Simulation summary

- NbVO5 in Cm, (010) surface, 5.6 Å film: DFT-PBE surface energy 0.36 J m-2
- FeRbS$_{2}$ in #15, (001) facet, 9.5 Å film: DFT-PBEsol surface energy 0.55 J m-2
- VSb$_{2}$ in #140, (101) facet, 10.5 Å film: DFT-PBEsol surface energy 0.88 J m-2
- AgHF$_{2}$ in #166, (10-10) facet, 5.6 Å film: SevenNet-l3i5 (machine-learned potential) surface energy 0.25 J m-2
- AuGaAl in F-43m, (110) surface, 8.6 Å film: DFT-PBE surface energy 0.89 J m-2
- Ga2AlN3 in Immm, (010) surface, 4.2 Å film: DFT-PBEsol surface energy 1.17 J m-2
- NbTiP$_{2}$ in #44, (100) facet, 5.0 Å film: rev-vdW-DF2 (remark: doubtful: it includes the strain energy of another functional's geometry) surface energy 2.60 J m-2
- BiAlNiPd in #31, (100) facet, 12.5 Å film: MACE-MPA-0 (machine-learned potential) surface energy 0.94 J m-2